At the PBEsol on r²SCAN geometries level, Ge diffusion via vacancies in Re [P63/mmc] (on the Re sublattice, in a pair with one Re vacancy) (remark: the same calculation in r2SCAN missed its lab check on differences between solutes) shows an activation energy of diffusion with equilibrium vacancies of 4.87 eV and an activation energy for diffusion with a frozen-in vacancy concentration of 1.38 eV.
At the optB86b-vdW on r²SCAN geometries level, In diffusion via vacancies in AlRu [Pm-3m] (Ru-substitutional, in a pair with V_Ru, rich limits at Δμi = 0 or zero vacancy formation energy, whichever is reached first, without other compounds) (remark: the same calculation in r2SCAN missed its lab check; an upper bound; diffusion in real samples may be far faster) shows an Ea for diffusion, equilibrium cv, Ru-rich of 3.83 eV and an Ea for diffusion, equilibrium cv, Al-rich of 2.57 eV.
According to PBEsol on r²SCAN geometries, K diffusion via vacancies in TiRu [Pm-3m] (Ti-substitutional, in a pair with V_Ti, rich limits at Δμi = 0 or zero vacancy formation energy, whichever is reached first, without other compounds) (remark: the same calculation in r2SCAN missed its lab check; may not be converged with the cell's size; an upper bound; diffusion in real samples may be far faster) has an Ea for diffusion, equilibrium cv, Ru-rich of 4.84 eV and an Ea for diffusion, equilibrium cv, Ti-rich of 6.35 eV.
At the RPBE on r²SCAN geometries level, Pd diffusion via vacancies in TaSi2 [P6222] (Si-substitutional, in a pair with V_Si, rich limits at Δμi = 0 or zero vacancy formation energy, whichever is reached first, without other compounds) (remark: the same calculation in r2SCAN missed its lab check; diffusion in real samples may be far faster) shows an Ea for diffusion, equilibrium cv, Ta-rich of 1.88 eV and an Ea for diffusion, equilibrium cv, Si-rich of 2.55 eV.
At the optB86b-vdW on r²SCAN geometries level, V_Rh migration in RhSi [Pnma] (self-diffusion, b the shortest and c the longest axis, chemical-potential range limited by precipitation of the pure elements or by vacancies forming spontaneously, without other compounds as competing phases) (remark: the same calculation in r2SCAN missed its lab check; diffusion in real samples may be far faster) shows an Ea for diffusion, equilibrium cv, Rh-rich of 5.40 eV and an Ea for diffusion, equilibrium cv, Si-rich of 3.83 eV.
According to RPBE on r²SCAN geometries, Ga diffusion via vacancies in Hf [P63/mmc] (on the Hf sublattice, in a pair with one Hf vacancy) (remark: the same calculation in r2SCAN missed its lab check on differences between solutes) has an activation energy of diffusion with equilibrium vacancies of 3.02 eV and an activation energy for diffusion with a frozen-in vacancy concentration of 0.77 eV.
At the r2SCAN meta-GGA level, Cd migration by the vacancy mechanism in ZrC [Fm-3m] (on Zr's site, paired with a vacancy of Zr, rich limits set by the pure elements or spontaneous vacancies, ignoring other compounds) (remark: this method missed its lab check; an upper bound; a lower path may be missing; diffusion in real samples may be far faster) shows an Ea for diffusion, equilibrium cv, Zr-rich of 9.25 eV and an Ea for diffusion, equilibrium cv, C-rich of 8.10 eV.
At the RPBE on r²SCAN geometries level, Nb diffusion via vacancies in AlTa2C [P63/mmc] (on the Al sublattice, in a pair with one Al vacancy) (remark: the same calculation in r2SCAN missed its lab check; diffusion in real samples may be far faster) shows a diffusion activation energy at the equilibrium vacancy concentration, bulk Al reference of 3.98 eV.
According to PBEsol on r²SCAN geometries, Cu migration by the vacancy mechanism in PtAl2 [Fm-3m] (on Al's site, paired with a vacancy of Al, rich limits set by the pure elements or spontaneous vacancies, ignoring other compounds) (remark: the same calculation in r2SCAN missed its lab check; diffusion in real samples may be far faster) has an Ea for diffusion, equilibrium cv, Pt-rich of 2.09 eV and an Ea for diffusion, equilibrium cv, Al-rich of 3.39 eV.
At the r2SCAN meta-GGA level, Ga diffusion via vacancies in Al [Fm-3m] (on the Al sublattice, in a pair with one Al vacancy) (remark: this method missed its lab check on differences between solutes) shows an activation energy of diffusion with equilibrium vacancies of 1.42 eV and an activation energy for diffusion with a frozen-in vacancy concentration of 0.68 eV.
At the r2SCAN meta-GGA level, Sc diffusion via vacancies in AlV2C [P63/mmc] (on the Al sublattice, in a pair with one Al vacancy) (remark: this method missed its lab check; an upper bound; diffusion in real samples may be far faster) shows a diffusion activation energy at the equilibrium vacancy concentration, bulk Al reference of 3.89 eV.
According to r2SCAN meta-GGA, Ag migration by the vacancy mechanism in HfC [Fm-3m] (on Hf's site, paired with a vacancy of Hf, rich limits set by the pure elements or spontaneous vacancies, ignoring other compounds) (remark: this method missed its lab check; an upper bound; a lower path may be missing; diffusion in real samples may be far faster) has an Ea for diffusion, equilibrium cv, Hf-rich of 11.60 eV and an Ea for diffusion, equilibrium cv, C-rich of 10.16 eV.